According to rev-vdW-DF2, the reaction NHN* → N2* + H* on Rh(111) (remark: the saddle is mainly another motion than the bond's breaking) has a breaking N-H bond distance at the TS of 1.05 Å, an absolute value of the transition-state imaginary frequency, frozen slab of 91 cm^-1, a net Bader charge of the adsorbate at the transition state of -0.13 e and a zero-point energy correction to the forward activation energy of -0.07 eV. At the ωB97M-V//ωB97X-D3(BJ) level, gaseous Zr(SiH3)4 (name: tetrakis(silyl)zirconium) shows a Si 3p contribution to the orbital from which the electron is removed in vertical ionisation of 50 %, a Zr 4d contribution to the orbital from which the electron is removed in vertical ionisation of 32 %, a H 1s contribution to the orbital from which the electron is removed in vertical ionisation of 8 %, a Si 3s contribution to the orbital from which the electron is removed in vertical ionisation of 5 % and a √⟨r²⟩ of the orbital emptied upon vertical ionization of 2.4 Å. At the r2SCAN+rVV10 level, the band of the Si-O stretch of OH bonded to Si (mixed with the motion of the slab's own bonds; 2 modes per cell) at the reacting site before the step Hf-O-H* + SiCl4 → Hf-O-SiCl3* + HCl (earlier: HfCl4 binds at O-H and loses Cl as HCl, then H2O replaces the grafted group's Cl with OH, releasing HCl (three times)) on α-cristobalite SiO2(101) with 4.9 single silanols per nm² (1.6 nm² cell) (remark: such values missed their lab check in r2SCAN+rVV10) shows a min. harmonic freq. in the band of 934 cm^-1 and a max. harmonic freq. in the band of 960 cm^-1. According to transition-state theory on rev-vdW-DF2//r2SCAN+rVV10, the reaction SiH(NMe2)3 → Si(NMe2)3* + H* (SiH(NMe2)3 = tris(dimethylamino)silane) at a full inhibitor layer of (dimethylamino)trimethylsilane (bound by SiMe3(NMe2) → SiC5H14N* + ½ H2; 1.9 per nm²) on clean Ru(0001) surface (1.57 nm² cell, gas at 10 Pa) (remark: not checked against measurements; from a constrained structure, not a true saddle; the inhibitors move aside, over an unknown barrier; the top may be a constrained point on the way into the layer; with estimated vibrations) has a lg(r<sub>net</sub> / s⁻¹) per site, competing pathways excluded, T = 150 °C of -7.4, a lg(r<sub>net</sub> / s⁻¹) per site, competing pathways excluded, T = 250 °C of -6.4 and a lg(r<sub>net</sub> / s⁻¹) per site, competing pathways excluded, T = 350 °C of -5.7. At the HSE06 + Boltzmann transport with a constant mean free path level, hexagonal ZnHf<sub>5</sub>Sb<sub>3</sub> [P6<sub>3</sub>/mcm] (r2SCAN structure) (remark: not checked against measurements) shows a [ρ(B) − ρ(0)]/ρ(0) (orbital, B ⊥ J, mean of three axes, Bλ = 100 T nm) of 4.7 %, a [ρ(B) − ρ(0)]/ρ(0) (orbital, B ⊥ J, mean of three axes, Bλ = 1000 T nm) of 62 %, a relative resistivity change from orbital motion in a longitudinal magnetic field, averaged over three axes at Bℓ = 100 T nm of 2.5 % and a relative resistivity change from orbital motion in a longitudinal magnetic field, averaged over three axes at Bℓ = 1000 T nm of 27 %. According to RPBE on r2SCAN+rVV10 geometries, one Cr atom on free-standing monolayer 1T-PtS2 with one S vacancy in the upper face (remark: not checked against measurements; from below, a trap on the path costs more to leave; assumes that the spin changes freely) has a permeation barrier through the sheet from the upper side, relative to the adsorption site where the atom lands of 1.94 eV and a crossing barrier from the lower face to the upper face, with the landed adatom as initial state of 1.86 eV. At the rev-vdW-DF2 on r2SCAN+rVV10 geometries level, one Ga atom on suspended single-layer 1H-MoS<sub>2</sub> with two vertically aligned S vacancies, one per face (remark: the same calculation in r2SCAN+rVV10 missed its lab check) shows a binding energy at the global-minimum site with respect to the free atom, positive if bound of 2.37 eV, an E<sub>TS</sub> (through-sheet penetration, free atom = 0) of 0.76 eV, a most favourable site energy, adatom on the perfect sheet taken as zero of -1.06 eV and a saddle-point energy for permeation through the sheet, relative to an adatom on the pristine sheet of 2.07 eV. At the r2SCAN ΔSCF on r2SCAN+rVV10 geometries level, an F atom (bonded to B; accepting 2 H bonds from O; one of 3 alike) of intact adsorbed BF3 on hydroxylated α-Al<sub>2</sub>O<sub>3</sub>(0001) termination with 15.3 μ-OH/nm² (coverage 0.73 per nm²) (remark: its lab check passed, but had no case like this) shows a F 1s core-level binding energy (CLBE, from the surface's pre-adsorption vacuum level, aligned to one measured peak) of 690.58 eV. According to DD-r2SCAN, Li on Hf's site in monoclinic HfO2 [P21/c] (net spin 1 μB at charge 0 and 0 μB at charge -1) (remark: such values missed their lab check) has a vertical luminescence energy for conduction-band electron capture, initial defect charge 0 of 3.00 eV and a vertical optical transition energy for electron ionization at q = -1 of 6.15 eV. At the harmonic transition-state theory on optB88-vdW//rev-vdW-DF2 level, the reaction Al(Me-amd)(CH3)2* → Al(CH3)2* + Me-amd* on Al/Rh-terminated RhAl(110) (Me-amd: N,N'-dimethylacetamidinate) (remark: the same calculation in rev-vdW-DF2 missed its lab check on barriers; only an estimate, as no saddle converged) shows a 200 °C forward rate constant, log10(k/s⁻¹) of 11.7, a 300 °C forward rate constant, log10(k/s⁻¹) of 11.9, a 400 °C forward rate constant, log10(k/s⁻¹) of 12.1, a log₁₀(k_−1/s⁻¹), reverse step, per site with θ = 1 for each reacting adsorbate, T = 300 °C of 12.4 and a log10 of the reactive sticking probability at 300 °C of 0.0. At the DFT-PBEsol level, Y-doped layered hexagonal AlN (16.7% of cation sites, layers held flat) (clamped to the wurtzite phase's (0001) plane at +1% biaxial strain, one quasi-random Al40Y8N48 cell) (remark: the same calculation in HSE06 missed its lab check) shows a calculated band gap (counting any defect levels) of 2.02 eV. According to scalar-relativistic CCSD(T), an isolated pair of neutral P and Ba atoms (lowest electronic state found, relative to the separate atoms) (remark: not checked against measurements) has a pair potential V(r) at r = 1 Å of 164.2 eV, a pair potential V(r) at r = 1.1 Å of 114.0 eV, a pair potential V(r) at r = 1.2 Å of 78.51 eV, a pair potential V(r) at r = 1.3 Å of 53.19 eV, a pair potential V(r) at r = 1.4 Å of 35.44 eV and a pair potential V(r) at r = 1.5 Å of 23.42 eV. According to scalar-relativistic r2SCAN, an isolated pair of neutral K and Bi atoms (lowest electronic state found, positive if the Bi end is positive) has a dipole moment at a separation of 0.7 Å of -1.78 D, a dipole moment at a separation of 0.8 Å of -0.76 D, a dipole moment at a separation of 0.9 Å of -1.91 D, a dipole moment at a separation of 1 Å of -4.17 D, a dipole moment at a separation of 1.1 Å of -5.17 D and a dipole moment at a separation of 1.2 Å of -5.90 D. At the DFT-r2SCAN level, P21/c ZrO<sub>2</sub> with 6.25% of the cations replaced by Ga, charge-balanced by O vacancies at 1.56% site concentration (clamped to the polar phase's (111) plane at +2% biaxial strain, in its own lowest orientation, one quasi-random Zr30Ga2O63 cell) (remark: not checked against measurements; functionals disagree widely) shows a tr(ε^S)/3 (static, relative) of 22.8, a static relative permittivity perpendicular to the film plane, strain held fixed, long axis inclined about 55° and twofold axis about 55° to the normal, the normal within the obtuse monoclinic angle of 22.9, a smallest principal component of the clamped static dielectric tensor of 19.8, an intermediate principal value of the clamped static dielectric tensor of 22.4 and a highest principal component of the static clamped-strain permittivity of 26.0. According to harmonic transition-state theory on rev-vdW-DF2, the bond-scission step SiH<sub>2</sub>N(C(CH<sub>3</sub>)(NCH(CH<sub>3</sub>)<sub>2</sub>))(CH(CH<sub>3</sub>)<sub>2</sub>)(ad) → H(ad) + SiHN(C(CH<sub>3</sub>)(NCH(CH<sub>3</sub>)<sub>2</sub>))(CH(CH<sub>3</sub>)<sub>2</sub>)(ad) on the Si-terminated (111) facet of CoSi<sub>2</sub> (remark: this method missed its lab check on barriers) has a 200 °C forward rate constant, log10(k/s⁻¹) of 7.5, a 300 °C forward rate constant, log10(k/s⁻¹) of 8.5, a 400 °C forward rate constant, log10(k/s⁻¹) of 9.1 and a log₁₀(k_−1/s⁻¹), reverse step, per site with θ = 1 for each reacting adsorbate, T = 300 °C of 7.0. At the r2SCAN+rVV10//rev-vdW-DF2 level, the dissociation of SiH<sub>3</sub>OC(CH<sub>3</sub>)(CHC(CH<sub>3</sub>)(O))* into acac* and SiH<sub>3</sub>* on Ru/Si-terminated RuSi(110) (CsCl structure) (acac: acetylacetonate) (remark: the same calculation in rev-vdW-DF2 missed its lab check; a lower, chelated state may have been missed; it probably has a faster way to split) shows a barrier height from the adsorbed reactant to the transition state of 0.89 eV. According to rev-vdW-DF2, the reaction SiH4* → SiH3* + H* on Ni-terminated δ-Ni2Si(100) (axes b < a < c) precovered with 1.9 (EtCp) per nm² (1.57 nm² cell) (remark: this method missed its lab check on clean surfaces' barriers; the clean surface's cell may differ in width; the top lies below the separated reactants or products) has a transition-state energy relative to that on the clean surface, both referenced to the gas phase of 0.31 eV. At the HISS level, interstitial O<sub>2</sub> in amorphous In-Zn-O (In:Zn = 1:1) (at a site beside a void where it rests at charge 0 as a triplet O2 molecule, with O bonded to Zn at 2.39 Å, and O bonded to Zn at 2.46 Å) (remark: a learned potential made the glass; not checked against measurements, and a related check on crystals missed; one site in one model; includes a lasting rearrangement of the glass) shows an effective two-electron correlation energy (U_eff) of 0.62 eV. According to DFT-HSE06, Cu on Ge's site in rutile GeO2 [P42/mnm] (in its lowest form at each charge) (remark: the supercell may bias an open shell's anisotropy; not checked against measurements) has a minimum eigenvalue of the elastic dipole tensor P(q = -2), electron chemical potential at the VBM (positive for a defect that expands the host) of 6.1 eV, an intermediate principal value of the elastic dipole tensor (positive = expansive) for charge state -2, Fermi level at the VBM of 11.0 eV and a P<sub>1</sub> in the -2 charge state for E<sub>F</sub> = E<sub>v</sub> (elastic dipole principal values ordered P<sub>1</sub> ≥ P<sub>2</sub> ≥ P<sub>3</sub>, positive for dilatation of the crystal) of 20.3 eV. According to r2SCAN+rVV10, H<sub>2</sub>O adsorbed on H-terminated Si(111), with one H on each top Si atom (coverage 0.87 per nm², intact) has a shortest adsorbate-surface H···H contact (non-bonded) of 1.93 Å and a largest O-H bond length change upon adsorption of 0.003 Å. At the DFT-r2SCAN level, a Ga atom (bonded to 4 O; 2.68 Å from the defect) at interstitial H (charge -1; as a hydroxyl; nearest metals Zn at 2.4 Å, Zn at 2.5 Å, Zn at 2.5 Å, Ga at 2.7 Å and In at 2.8 Å) in amorphous phase of In-Ga-Zn-O with 5:1:6 cation stoichiometry (remark: not checked against measurements; a learned potential made the glass; it may ionize in a larger cell; metals trap two of the electrons, and in HSE06 such forms are almost never as stable as charge +1; includes a lasting rearrangement of the glass; without the cell's charged background, about 0.2 eV higher per unit of positive charge; with the core hole its sign may differ) shows an initial-state ΔBE(Ga 1s) vs. the Ga mean in the defect-free film of 0.11 eV and a change in the atom's initial-state Ga 1s binding energy on introducing the defect of 0.28 eV. At the r2SCAN-D4/SMD//B3LYP-D4 with no outer waters and a literature proton hydration energy level, the aqueous half-reaction [CoF3(H2O)3] + e⁻ ⇌ [CoF3(H2O)2]⁻ + H2O (remark: the same calculation in ωB97M-V/SMD missed its lab check; the method's mean absolute error on like measurements is 0.26 V) shows a standard electrode potential vs SHE of 0.67 V. According to CCSD(T)//ωB97X-D3(BJ), the gas-phase reaction e + NiOCl → NiO + Cl⁺ + 2e (remark: not checked against measurements; some of this molecule's thresholds have a large triples correction) has a thermodynamic energy threshold E<sub>thr</sub> at 0 K of 16.45 eV. At the HSE06-D3(BJ)//r2SCAN+rVV10 level, the reaction SiH3CH3(g) → SiH2CH3* + H* (dissociative adsorption; SiH2CH3 goes to the Ge atom and H to the Si atom) at neighbouring atoms of two dimers in one row (bare Si and bare Ge) on clean Si(001)-(2×1) (2.36 nm² cell) (remark: not checked against measurements; a state with two lone dangling bonds may have a lower, spin-polarized form) shows an energy change on going from the separated reactants to the product of -1.98 eV. According to HSE06+D3(BJ), V_O near the a-HfO<sub>2</sub>/1L-WS<sub>2</sub> interface (6.1 Å into the amorphous HfO2 from interface 1, at a site bonded to 3 Hf) (remark: one site in one model; shallow levels aren't counted; includes a wider rearrangement of the stack; a lower structure may be missing) has a charge state stable throughout the bandgap of single-layer WS<sub>2</sub> of 2 e. According to ωB97M-V/SMD//B3LYP-D4, the aqueous cleavage of the Si-O bond of Si(CH3)2-O in the ring Si(CH3)2O(SiH2O)2 (a cluster model of a low-k organosilicate) by HF (3 further explicit waters, etchant at 1 mol/L, associative path) (remark: this method missed its lab check) has a maximum Gibbs energy rise from the reactants or any minimum to a later transition state at 25 °C of 91.1 kJ mol⁻¹, a log₁₀(k<sub>TST</sub>/s⁻¹) per bond (25 °C, [etchant] = 1 M) of -3.2 and a decimal logarithm of the second-order Eyring rate coefficient per bond in dm³ mol⁻¹ s⁻¹ at 25 °C and infinite dilution of -3.2. At the HSE06 ΔSCF on r2SCAN+rVV10 geometries level, a surface Zr atom (bonded to 7 O and H, and to Si of the adsorbate; 1.2 Å below the adsorbate-free surface's top heavy atom) beside reacted SiH2I2 (split into SiH2 (on O and Zr), I (on Zr) and I (with no bond to the surface)) on hydroxylated monoclinic ZrO<sub>2</sub>(-111) surface (4.5 bridging OH/nm²) (coverage 0.75 per nm²) (remark: its lab check passed, but had no case like this; its calibration, in a metal, may not carry over; other products may be lower; less sure, as electrons probably drifted into a level that the hole pulls down; less sure for a transition metal in a compound) shows a Zr 3d5/2 core-level binding energy (CLBE, from the surface's pre-adsorption vacuum level, aligned to one measured peak) of 186.44 eV. According to r2SCAN with HSE06 band edges, the Ru<sub>i</sub> defect in ferroelectric TaLiO<sub>3</sub> (in the growth that favours it most, with chemical potentials relative to the elements of 0 eV for Ru) (remark: a lower state may be missing; an unsure finite-size correction; not checked against measurements) has a defect formation energy at the valence band maximum (q = +6) of -11.12 eV, a defect formation energy at the valence band maximum (q = +5) of -10.66 eV and a defect formation energy at the valence band maximum (q = +4) of -8.98 eV. At the DD-r2SCAN level, the V<sub>Si</sub>–H<sub>i</sub> complex in zircon (ZrSiO<sub>4</sub>) (in its lowest form at each charge) (remark: not checked against measurements) shows a minimum eigenvalue of the elastic dipole tensor P(q = -3), electron chemical potential at the VBM (positive for a defect that expands the host) of 10.6 eV, an intermediate principal value of the elastic dipole tensor (positive = expansive) for charge state -3, Fermi level at the VBM of 12.3 eV and a P<sub>1</sub> in the -3 charge state for E<sub>F</sub> = E<sub>v</sub> (elastic dipole principal values ordered P<sub>1</sub> ≥ P<sub>2</sub> ≥ P<sub>3</sub>, positive for dilatation of the crystal) of 21.2 eV. According to rev-vdW-DF2 on r2SCAN+rVV10 geometries, Rh adatom on free-standing O-doped 1H-MoTe<sub>2</sub> monolayer (one upper-face Te replaced by O) (remark: the same calculation in r2SCAN+rVV10 missed its lab check) has a binding energy at the global-minimum site with respect to the free atom, positive if bound of 3.97 eV, an E<sub>TS</sub> (through-sheet penetration, free atom = 0) of -2.87 eV, a most favourable site energy, adatom on the perfect sheet taken as zero of -0.60 eV and a saddle-point energy for permeation through the sheet, relative to an adatom on the pristine sheet of 0.51 eV. According to r2SCAN ΔSCF on HSE06+D3(BJ) geometries, the mean line of the regular O atoms inside the amorphous Al2O3 in a stack of monolayer WSe<sub>2</sub> capped with amorphous Al<sub>2</sub>O<sub>3</sub> (remark: one small model of the interface) has a core-level O 1s binding energy (from the valence band maximum of monolayer WSe2, calibrated to one measured line) of 531.01 eV. According to r2SCAN-D4//ωB97X-D3(BJ), electron-impact ion-pair formation from gas-phase CuCl(C<sub>2</sub>H<sub>4</sub>) producing CuCl⁻ and C<sub>2</sub>H<sub>4</sub>⁺ (remark: not checked against measurements) has a thermodynamic energy threshold E<sub>thr</sub> at 0 K of 10.65 eV.